{"formula": "zinc copper arsenide (Zn2CuAs)", "sg": "Fm-3m", "xc": "r2SCAN", "D_calc [g cm⁻³]": 7.301, "mean nearest-neighbour distance [Å]": 2.709, "lattice parameter a [Å]": 6.257, "average of the 8 shortest interatomic distances from the Zn site [Å]": 2.709}
{"formula": "intermetallic TaNiGa", "sg": "F-43m", "case": "+2% biaxial strain in the (001) plane", "xc": "HSE06", "D_calc [g cm⁻³]": 10.85, "mean nearest-neighbour distance [Å]": 2.488, "shortest Ga–neighbor distance in the first coordination shell [Å]": 2.488, "longest center-to-vertex distance in the Ga coordination polyhedron [Å]": 2.488, "relative change in the (001) interplanar spacing [%]": -1.460}